Computed values

* amorphous Al2O3 with 7.2×10¹⁴ OH/cm², reaction [C6H6N]* + InMe3 → Me* + [C6H6N]InMe2 (InMe3 = trimethylindium) at a full inhibitor layer of aniline (bound by aniline + OH* → C6H6N* + H2O; 4.5 per nm²), A = 1.11 nm² per cell: r2SCAN+rVV10 (remark: one patch of a glass that a learned potential made; the slab has a lower form) Bader charge on the reacting Al atom in the transition state 2.59 e, Bader charge on the reacting N atom in the transition state -1.49 e, Bader charge on the reacting In atom in the transition state 1.40 e, Bader charge on the reacting C atom in the transition state -0.62 e